DFT results

## tetragonal Ca2ZnN2(001)/λ-LaBO3(101) junction
r2SCAN+rVV10 with HSE06 band edges results
barrier height for holes going from Ca2ZnN2 to LaBO3: 3.61 eV
barrier height for electrons going from LaBO3 to Ca2ZnN2: -1.52 eV

## trigonal BaMg2Bi2(0001)/cubic AlP(111)A junction
r2SCAN+rVV10 with HSE06 band edges results
barrier height for holes going from BaMg2Bi2 to AlP: 1.36 eV
barrier height for electrons going from AlP to BaMg2Bi2: -0.33 eV

## rhombohedral CuRhO2(10-14)/cubic BAs(110) junction
r2SCAN+rVV10 with HSE06 band edges results
barrier height for holes going from CuRhO2 to BAs: -0.63 eV
barrier height for electrons going from BAs to CuRhO2: -0.10 eV

## I-42d AgAlTe2(101) on I-42d ZnSnSb2(101), fit 2
r2SCAN+rVV10 with HSE06 band edges results
remark: this method missed its lab check
barrier height for holes going from AgAlTe2 to ZnSnSb2: -0.63 eV
barrier height for electrons going from ZnSnSb2 to AgAlTe2: 0.97 eV